Crystal & Case & Method & Result \\
\hline
tetragonal Pt$_2$Si & +2.4% (110) biaxial strain, out-of-plane dimension fixed & DFT (PBE) & density of states within about 0.2 eV of the Fermi level 0.262 states/eV per atom; mean Fermi velocity 10.32 10⁵ m/s; energy relative to the unstrained cell 25.76 meV/atom; mean in-plane stress, positive in tension 10.21 GPa \\
1T-TiSe$_2$ & pressurized to 1.5 GPa & rev-vdW-DF2 & lowest optical phonon at the zone centre (negative if imaginary) 141.1 cm⁻¹ \\